When FePb (space group P6/mmm) (120-degree spin ordering) is calculated with PBEsol, the N(E) within ~0.2 eV of EF is 1.258 states/eV per atom and the largest single-site spin moment (m_max) is 1.941 μ_B.